Calculated properties

Formula	Symmetry	Case	Functional	Remark	Formation enthalpy [eV]
orthorhombic Cu1 Ir1 Ni1 S4	Imma	neutral vacancy on the copper sublattice, 28-atom cell, from the pure elements	DFT (PBEsol)	-	1.14
tetragonal ordered CaSe<sub>0.8</sub>Te<sub>0.2</sub>	I4/m	neutral interstitial hydrogen atom, 30-atom cell, from the pure elements	hybrid DFT (HSE06)	doubtful: it includes the strain energy of another functional's geometry	2.07
monoclinic ordered CdS<sub>0.5</sub>Se<sub>0.5</sub>	Cm	neutral vacancy on the cadmium sublattice (site 3 of 4), 32-atom cell, from the pure elements	DFT (PBEsol)	-	3.58
tetragonal Nb4 Ti4 Zn1	I4/mmm	neutral zinc antisite on the niobium site, 27-atom cell, from the pure elements	optB88-vdW	doubtful: it includes the strain energy of another functional's geometry	0.10
tetragonal Au1 Ca2 Cu1	P4/mmm	neutral vacancy on the gold sublattice, 32-atom cell, from the pure elements	MACE-MPA-0 (machine-learned potential)	-	1.64
hexagonal Hf1 Sc2 Zn6	P6/mmm	neutral vacancy on the zinc sublattice, 27-atom cell, from the pure elements	DFT (r2SCAN)	-	1.96
monoclinic Ge1 In1 S4 Y1	P2<sub>1</sub>	neutral indium antisite on the yttrium site, 28-atom cell, from the pure elements	PET-MAD-S 1.6 (machine-learned potential)	-	4.56
Au6CuInSn8	P-3m1	neutral Cu interstitial, 48-atom cell, from the pure elements	DFT (PBEsol)	-	0.09
tetragonal Ga1 Pt1 Si1	P4/nmm	neutral vacancy on the silicon sublattice, 24-atom cell, from the pure elements	optB88-vdW	doubtful: it includes the strain energy of another functional's geometry	0.63
monoclinic Al1 K1 S2	C2/c	neutral vacancy on the potassium sublattice, 32-atom cell, from the pure elements	vdW-DF2	doubtful: it includes the strain energy of another functional's geometry	3.89
tetragonal Co2 Cr1 Fe1	P4/mmm	neutral vacancy on the iron sublattice, 32-atom cell, from the pure elements	DFT (PBEsol)	doubtful	2.49
Sc4Rh2PtGa	R-3m	neutral Ga vacancy, 32-atom cell, from the pure elements	DFT (PBEsol)	-	1.36
In5SnSb3Te	P1	neutral Sb vacancy (site 1 of 3), 30-atom cell, from the pure elements	hybrid DFT (HSE06)	doubtful: it includes the strain energy of another functional's geometry	2.46
SrCoGe2	R-3m	neutral Ge vacancy, 32-atom cell, from the pure elements	DFT (PBEsol)	-	1.83
MnAu5Zn2	Pbam	neutral Mn vacancy, 32-atom cell, from the pure elements	DFT-LDA	doubtful: it includes the strain energy of another functional's geometry	0.67
monoclinic K2 S4 Sb1 Y1	P2/m	neutral yttrium antisite on the antimony site, 32-atom cell, from the pure elements	r2SCAN+D3(BJ)	-	-5.65
tetragonal Al8 Mn4 Sc1	I4/mmm	neutral aluminum antisite on the manganese site, 26-atom cell, from the pure elements	hybrid DFT (HSE06)	doubtful: it includes the strain energy of another functional's geometry	-1.21
hexagonal tricalcium silicate	P6<sub>3</sub>mc	neutral vacancy on the calcium sublattice, 36-atom cell, from the pure elements	DFT (r2SCAN)	-	7.91
monoclinic N2 Rb2 Te1	C2/c	neutral vacancy on the rubidium sublattice, 30-atom cell, from the pure elements	r2SCAN+rVV10	doubtful: it includes the strain energy of another functional's geometry	3.11
rhombohedral C2 Hf1 W2	R-3m	neutral tungsten antisite on the hafnium site, 35-atom cell, from the pure elements	r2SCAN-L	doubtful: it includes the strain energy of another functional's geometry	2.70
tetragonal Al1 C2 Hf1	P4/mmm	neutral aluminum antisite on the hafnium site, 32-atom cell, from the pure elements	DFT (PBEsol)	-	2.67
Sr2ZrTiO6	C2/m	neutral Ti-on-Zr antisite, 40-atom cell, from the pure elements	hybrid DFT (HSE06)	doubtful: it includes the strain energy of another functional's geometry	0.93
tetragonal Ga2 Rh2 Sr1	I4/mmm	neutral vacancy on the strontium sublattice, 25-atom cell, from the pure elements	r2SCAN+SOC	doubtful: it includes the strain energy of another functional's geometry	3.79
Al5P2Sb3	Imm2	neutral P-on-Sb antisite (site 1 of 2), 30-atom cell, from the pure elements	hybrid DFT (HSE06)	doubtful: it includes the strain energy of another functional's geometry	-0.71
Fe2P2O7	P21/c	neutral O vacancy (site 1 of 4), 44-atom cell, from the pure elements	hybrid DFT (HSE06)	doubtful: it includes the strain energy of another functional's geometry	3.98
Ge8SSe3Te4	Pm	neutral Te-on-Se antisite (site 2 of 3), 32-atom cell, from the pure elements	DFT-LDA	doubtful: it includes the strain energy of another functional's geometry	0.32
trigonal S2 Se2 Ta1 W1	P3m1	neutral vacancy on the tantalum sublattice, 24-atom cell, from the pure elements	PET-MAD-S 1.6 (machine-learned potential)	doubtful: it includes the strain energy of another functional's geometry	4.34
triclinic Mo1 Nb1 S2 Se2	P-1	neutral molybdenum antisite on the selenium site (next to 2 Mo and 1 Nb), 24-atom cell, from the pure elements	r2SCAN+rVV10	-	3.89
rhombohedral Ba1 I6 Pb2	R-3m	neutral iodine antisite on the lead site, 36-atom cell, from the pure elements	rVV10	-	2.38
tetragonal Mg1 Pd3 Sc2	P4/mmm	neutral vacancy on the scandium sublattice, 24-atom cell, from the pure elements	DFT (r2SCAN)	doubtful	2.76
tetragonal Cr5 Mn1 Si2	P-4m2	neutral chromium antisite on the silicon site, 32-atom cell, from the pure elements	PET-OMat-S (machine-learned potential)	-	1.64
orthorhombic Nb1 O8 Ti3	Pmm2	neutral niobium antisite on the titanium site (site 1 of 3), 24-atom cell, from the pure elements	rev-vdW-DF2	doubtful: it includes the strain energy of another functional's geometry	2.41